formula & space group & case & functional & remark & result \\
\hline
Ti3Ir2NiGa2Al & Amm2, No. 38 & - & PBEsol & - & volume 14 Å³ per atom \\
MgHgCd2Te4 & Cm & - & evGW0@r2SCAN & - & calculated band gap 1.5 eV \\
Mg3Zn2Se5 & I-4m2, No. 119 & - & HSE06 & - & calculated band gap 3.0 eV \\
Cs2NaWF6 & Fm-3m, No. 225 & - & r²SCAN & without LO-TO splitting & highest zone-center phonon frequency 518 cm⁻¹ \\
Mg2As2O7 & C2/m & at 15 GPa & PET-OMat-S (machine-learned potential) & - & lowest optical phonon at the zone centre (negative if imaginary) -80.19 cm⁻¹ \\
BaAgZn2Ga & Imm2 & - & HSEsol+SOC & - & density of states within about 0.2 eV of the Fermi level 0.358 states/eV per atom \\
Sc4Ru3In & P4/mmm, No. 123 & - & r²SCAN & - & lattice constant a 4.583 Å; lattice constant c 6.720 Å; density 7.032 g/cm³; mean distance to the nearest neighbour 2.803 Å \\
V2NbSi2 & P4/mbm, No. 127 & - & PBEsol & - & volume 14 Å³ per atom \\
TaNbCN & P63mc, No. 186 & - & PBEsol & - & lowest optical phonon at the zone centre (negative if imaginary) 84.21 cm⁻¹; resistivity from phonons at 300 K (in the basal plane) 18.11 μΩ cm; resistivity from phonons at 300 K (along c) 29.85 μΩ cm; electron-phonon coupling constant λ 0.679; electrons' mean free path at 300 K 5.149 nm \\
Ca4NSbTe & Cmcm, No. 63 & - & LDA & - & volume 25 Å³ per atom \\
LiBSiS4 & I-4, No. 82 & - & r²SCAN & - & lattice constant a 5.492 Å; lattice constant c 8.488 Å; density 2.258 g/cm³; mean distance to the nearest neighbour 2.034 Å \\
Zn7S4TeSe2 & Cm, No. 8 & - & SevenNet-l3i5 (machine-learned potential) & without LO-TO splitting & highest zone-center phonon frequency 297 cm⁻¹ \\
Cu2CdSnSeSTe2 & Cm & - & PBEsol & - & density of states within about 0.4 eV of the Fermi level 0.157 states/eV per atom; shear modulus (Hill average) 20.51 GPa; Young's modulus (Hill average) 55.06 GPa; highest zone-centre vibration of the computed cell 285.5 cm⁻¹; energy of mixing from Cu2CdSnSe2Te2 and Cu2CdSnS2Te2 in the Fmm2 structure -2.076 meV/atom; Poisson's ratio (Hill average) 0.342 \\
BaMg3O4 & Pm-3m, No. 221 & - & TASK & - & calculated band gap 2.4 eV \\
LiAgTa2O6 & R3, No. 146 & - & r²SCAN & - & volume 12 Å³ per atom \\
AlBiSe & P21/m, No. 11 & - & r2SCAN+D3(BJ) & - & formation energy -0.5 eV per atom \\